DFT results

r2SCAN meta-GGA predicts that a (1 0 0)-oriented surface of La₃₂GeN₃₁ in Pm3̄m, #221 has a γ_surf of 0.57 J m⁻².

r2SCAN meta-GGA gives the (011) surface of Cu2ZnGeTe3S in P1 a γ_surf of 0.38 J m⁻².

DFT-LDA gives a (101̄1)-oriented surface of Na₆PdSn₂ in R3̄m, #166 a γ_surf of 0.34 J m⁻².

r2SCAN meta-GGA gives a (1 1 2)-oriented surface of ordered Mg₀.₅Cd₀.₅S in P4̄m2, #115 a γ_surf of 0.57 J m⁻².